First-principles data

According to LDA, the (11-20) surface of MgZnO2 (R-3m) (4.6 Å film) has a work function φ of 4.92 eV.

According to r2SCAN, a neutral vacancy on the Al sublattice (VAl) (site 1 of 4) in TiTaAl₄ intermetallic (Amm2) (36-atom simulation cell) has a near-Fermi-level density of states (DOS, window half-width ≈ 0.4 eV) of 0.402 states/eV per atom.

At the vdW-DF-C09 level, the (100) surface of NbMoPd2Si2 (Pmn21) (7.4 Å film) shows a work function φ of 4.38 eV.

According to PBEsol, the (112̄0) surface plane of Ni₂AsBi (P6̄m2) (3.8 Å thin film) has a work function φ of 4.13 eV.

According to PET-OMat-S (machine-learned potential), the (001) surface plane of CrB-type nickel monoboride (5.9 Å thin film) has a surface energy σ of 2.41 J/m^2.

According to optB88-vdW, the (100) surface plane of Ni₂InBi intermetallic (Pmn2₁) (8.0 Å thin film) has a surface energy σ of 1.09 J/m^2.

According to LDA, Sb4Se3Te2S (Pm) has an E_form of -0.18 eV atom⁻¹.

According to PET-MAD-S 1.6+D3(BJ) (machine-learned potential), Al4N3F3 (C2) has an E_form of -2.22 eV atom⁻¹.

At the PBE level, TaNbAsP (P3m1) (remark: without LO-TO splitting) shows a highest phonon wavenumber at q = 0 (without LO–TO splitting) of 360 cm⁻¹.

At the SevenNet-l3i5 (machine-learned potential) level, a 2D slab of orthorhombic tungsten telluride (1 ML) (remark: doubtful: it includes the strain energy of another functional's geometry) shows an E_form of -0.13 eV atom⁻¹.

According to PBEsol, BNbS₄ (I4₁/amd) (remark: doubtful) has an electron effective mass of 0.82 m0.

At the PBE level, a (112̄0) thin film of MoC (molybdenum monocarbide) (thickness of about 7 Å, with substitution of the outermost C by P) shows a near-Fermi-level density of states (DOS, window half-width ≈ 0.2 eV) of 0.582 states/eV per atom.

According to PBE, the (11-20) surface of PbSnSTe (R3m) (4.3 Å film) has a computed bandgap energy of 1.16 eV.

At the LAK level, t-hafnia (remark: doubtful: it includes the strain energy of another functional's geometry) shows an E_form of -3.89 eV atom⁻¹. In the lab, HfO2 (phase not stated) shows a formation enthalpy of -1145 kJ/mol (298 K).

According to MACE-MPA-0+D3(BJ) (machine-learned potential), hafnium titanium sulfide (Hf₂TiS₆) (C2/m) has a volume per atom of 20.7 Å³/atom.

According to LDA, neutral interstitial As (Asᵢ) in ordered AlAs₀.₂₅P₀.₇₅ (P4̄3m) (32-atom cell, chemical potentials of the pure elements) (remark: doubtful: it includes the strain energy of another functional's geometry) has a defect formation enthalpy ΔHf of 3.41 eV.

According to r2SCAN, AlIn₅P₂As₃Sb (P1) has an average bond length from In to its 4 closest atoms of 2.646 Å.

At the PBE+D3(BJ) level, hafnium zirconium titanium selenide (HfZrTiSe₆) (Cm) shows a computed bandgap energy of 0.00 eV.

At the WC level, the (112̄0) surface plane of Cd₂HgS₂Se (P3m1) (4.3 Å thin film) shows an IP of 5.82 eV.

At the PBE+D3(BJ) level, a 2D slab of Bi₂Sb₂Se₃STe₂ (Pm) (1 ML) (remark: doubtful) shows an IP of 5.61 eV.

According to optB88-vdW, a 2D slab of ordered In₀.₅Ga₀.₅Se (R3m) (2-layer stack) has an electron effective mass of 0.15 m0.

According to PBE+D3, the (010) surface of MgZn3O4 (Amm2) (11.9 Å film) has an electron affinity (EA) of 5.82 eV.

According to vdW-DF-cx, the (112̄0) surface plane of NiPt intermetallic (P6̄m2) (5.4 Å thin film) has a magnetization M of 0.53 Bohr magnetons per atom.

According to PBE+D3(BJ), a sheet of BiSb3Te6 (Cm) (2 layers) has an electron affinity (EA) of 4.17 eV.

At the optB88-vdW level, a 2D slab of niobium molybdenum oxide (Nb₃MoO₈) (remark: doubtful: the cell and its end members may not have kept one structure) shows a mixing energy relative to isostructural MoO₂ and NbO₂ sheets of 3.455 meV atom⁻¹.

According to PBE, the (010) surface plane of Mo₃Al intermetallic (Immm) (8.8 Å thin film) has a near-Fermi-level density of states (DOS, window half-width ≈ 0.2 eV) of 0.854 states/eV per atom.

At the PBEsol level, the (100) surface plane of FeCoNi intermetallic (I4mm) (6.1 Å thin film) shows a surface energy σ of 2.75 J/m^2.

At the MACE-MPA-0 (machine-learned potential) level, a Sb-on-P substitution (SbP) in filled skutterudite LaOs₄P₁₂ (Im3̄) (substitution level 1/24) shows a substitutional energy of 1.60 eV.

According to HSE06@PBE, a 2D slab of ordered GaTe₀.₅Se₀.₅ (P3̄m1) (4-layer stack) has an electron affinity (EA) of 3.76 eV.

According to PBEsol, ordered Sn₀.₃Si₀.₇ (R3m) has a cell parameter a of 4.078 Å and a lattice constant c of 50.09 Å.

According to PET-MAD-S 1.6+D3(BJ) (machine-learned potential), neutral interstitial Li (Liᵢ) in ordered W₀.₅Mo₀.₅S₂ (P6̄m2) (24-atom cell, chemical potentials of the pure elements) has a defect formation enthalpy ΔHf of -1.46 eV.

At the PBE+D3(BJ) level, a Sb-on-Se substitution (SbSe) in ordered WS₁.₅Se₀.₅ (P3̄m1) (substitution level 1/6) shows a substitutional energy of 2.20 eV.